CaGaLuSi in Amm2 by GGA-PBEsol => ρ(300 K) 46 μΩ-cm
Al2CuISe3 in Cm, P = 8 GPa by r²SCAN => volume per atom 22 Å³ per atom
As2CdCu2Sr in P-3m1 by optB86b-vdW+U => calculated E_gap 0.0 eV
Ga2MgTi in P4/mmm, uniaxial strain ∥ [001]: -0.8% by DFT-LDA => DOS near EF (about ±0.2 eV) 0.383 states/eV per atom, average electron speed at the Fermi level 5.225 10⁵ m/s, elastic strain energy 0.492 meV per atom, longitudinal stress in uniaxial tension (+) or compression (−) -1.275 GPa